Computed values

- short-circuited Mo(110)/Pca2_1-ZrO2(001)/Mo(110) heterostructure, 8 cation monolayers, bcc Mo strained onto the film, atomically abrupt single-domain film, P referred to the centrosymmetric cubic fluorite structure, at the upper interface 1/2 O removed and 1/2 N added per outermost cation, P pointing to the upper interface: LDA on r2SCAN+rVV10 geometries (remark: not checked against measurements) internal electric field along the film normal (positive along the polarization) -3.4 MV/cm
- a shorted capacitor of tetragonal (P4mm) KNbO3 (001) between SrO-ended SrMoO3(001) electrodes, 17 cation planes thick, ending in NbO2, cubic perovskite SrMoO3 strained to fit the film, started as one domain, polarity named as it started: LDA on r2SCAN+rVV10 geometries (remark: not checked against measurements; the film split into two opposed domains, so its polarization and field are only means; sensitive to the k-mesh; carriers spilled into the film in r2SCAN+rVV10, so barriers and fields reflect a pinned band edge, not the interface; rough, as the potential in the film isn't linear) internal electric field along the film normal (positive along the polarization) 0.0 MV/cm
- a shorted capacitor of polar (Pca21) Hf0.5Zr0.5O2 (001) between N-ended TiN(111) electrodes, 8 cation planes thick, ordered alloy, rock-salt TiN strained to fit the film, abrupt single-domain model, polarization counted from cubic fluorite, with 1/2 O removed for each outermost cation at its top interface, polarized toward the top interface: TASK on r2SCAN+rVV10 geometries (remark: not checked against measurements; an electrode reconstructed) internal electric field along the film normal (positive along the polarization) 1.0 MV/cm
- short-circuited IrO2(100)/Pca2_1-Hf0.5Zr0.5O2(001)/IrO2(100) heterostructure with each electrode terminated by its O plane, 8 cation planes thick, ordered alloy, rutile IrO2 strained to fit the film, abrupt single-domain model, polarization counted from cubic fluorite, with 1/2 O added for each outermost cation at its top interface, polarized toward the top interface: r2SCAN+rVV10 (remark: not checked against measurements; an electrode reconstructed) internal electric field along the film normal (positive along the polarization) 4.1 MV/cm